clean Ge(111)-2×2 adatom surface, neutral Pb atom on Ge's site, 1.66 nm² supercell; r2SCAN+rVV10; mean length of the Pb atom's bonds to the host (in an adatom's place): 2.90 Å; mean length of the Pb atom's bonds to the host (in the top atomic layer (a site that bears an adatom)): 2.77 Å; ⟨d(Pb–host)⟩, top layer, threefold site: 2.75 Å; average bond distance ⟨r⟩ to the surrounding host atoms for Pb in the second atomic plane: 2.71 Å; d_mean of the Pb–host bonds, Pb in the 3rd atomic layer: 2.68 Å; mean distance from lead in the sixth atomic layer to its bonded host neighbours: 2.64 Å
clean Si(001)-2×1 with −3.0% in-plane biaxial strain, neutral Pb atom on Si's site, 2.22 nm² supercell; r2SCAN+rVV10; average Pb-host bond distance d_avg (surface atomic layer): 2.75 Å; average bond distance ⟨r⟩ to the surrounding host atoms for Pb in the second atomic plane: 2.71 Å; mean Pb–host bond length at a layer-3 site between the dimer rows: 2.58 Å; mean Pb–host bond length in the third atomic layer (under a dimer row): 2.78 Å; d̄(Pb–host), fourth layer, inter-row site: 2.58 Å; mean Pb–host bond length in the fourth atomic layer (under a dimer row): 2.56 Å